AlH(CH3)2 adsorbed on (110)-oriented RhAl with Al/Rh termination after predeposition of 15.8 Rh atoms/nm², 1.01 nm² cell / rev-vdW-DF2 (remark: a bond is so stretched that an adsorbate may be little more than its pieces; a pose with a barely broken bond is lower; an adsorbed state may be short-lived; it may split as it lands) / nearest-neighbour Al_ads–Rh_surf distance 2.41 Å / nearest-neighbour C_ads–Rh_surf distance 2.11 Å / nearest-neighbour H_ads–Rh_surf distance 1.60 Å / largest Al-C bond length inside the adsorbate 2.45 Å
Al atom adsorbed on Rh(211) at an Al precoverage of 5.6 nm⁻², 1.78 nm² cell / rev-vdW-DF2 / nearest-neighbour Al_ads–Rh_surf distance 2.46 Å / d_min(Al_ads-Al_surf) 2.89 Å